C₁₅H₁₈N₄O₂ (P-1)
functional: r²SCAN+rVV10
volume: 9 Å³/atom

ZnCoF6 (R-3)
functional: r²SCAN+U
volume: 11 Å³/atom

Ir₆GaAl₅ (Cmmm)
functional: r²SCAN
volume: 13 Å³/atom

Sc5MgAs6 (C2/m)
functional: r²SCAN
volume: 21 Å³/atom

C₁₂H₁₀Cl₃N₂Sb (P-1)
functional: r²SCAN+rVV10
volume: 12 Å³/atom

Ag₂CuNiO₄ (P2/m)
functional: r²SCAN+U
volume: 12 Å³/atom

Rb3La2SmS6 (C2/m)
functional: r²SCAN+rVV10
volume: 30 Å³/atom

SrAg2Al3 (P6/mmm)
functional: r²SCAN
volume: 20 Å³/atom

La₂YAl (P4mm)
functional: r²SCAN
volume: 31 Å³/atom

LiVIrGa (F-43m)
functional: r²SCAN
volume: 13 Å³/atom

Rb₂CdSbH (P2₁/m)
functional: r²SCAN+rVV10
volume: 33 Å³/atom

Rb3CeU2Se6 (C2/m)
functional: r²SCAN+rVV10
volume: 32 Å³/atom

Nb₂PdTe₆ (C2/m)
functional: r²SCAN+rVV10
volume: 27 Å³/atom

Ta₃FeRu₂ (Cmmm)
functional: r²SCAN
volume: 15 Å³/atom

NaYb₂OsO₆ (Pmn2₁)
functional: r²SCAN
volume: 13 Å³/atom

Tl4Zr6CCl18 (C2/m)
functional: r²SCAN+rVV10
volume: 26 Å³/atom